DFT results

[ωB97X-D3(BJ)] In(CH3)3 + SiCl(CH3)3 → In(CH3)2Cl + Si(CH3)4 TS (ligand exchange, gas phase), singlet pathway: length of the In-C bond being cleaved = 2.27 Å, Mayer bond order of the scissile indium–carbon bond = 0.64, length of the Si-Cl bond being cleaved = 2.43 Å, Mayer bond order of the scissile silicon–chlorine bond = 0.59, distance between the In and Cl atoms of the bond being made = 2.55 Å, BO_Mayer(In–Cl) of the forming bond = 0.43